At the r²SCAN level, TaNbCo6 (Fm-3m) shows an EPC constant λ of 0.174 and a mean free path l_e of conduction electrons at room temperature of 13.44 nm.